At the GGA-PBE level, ordered Cd₀.₅Zn₀.₅Te (P4̄m2) ([001] axis strained uniaxially by +0.8%) shows a lowest Γ-point phonon frequency excluding acoustic modes (imaginary reported as negative) of 46.61 cm-1. According to PBE0@PBE, sinoite (Si₂N₂O) ([010] axis strained uniaxially by +2.4%) has a calculated lowest direct band-gap energy E_dir of 7.093 eV. At the GGA-PBEsol level, MoGeSi (I4mm) ((001) plane strained biaxially by +3%) (remark: doubtful) shows a N(E) within ~0.2 eV of EF of 0.113 states/eV per atom. According to revPBE, RuNiCo₂ (P4/mmm) (external pressure of 6 GPa) has a net magnetization of 1.1 μB per atom.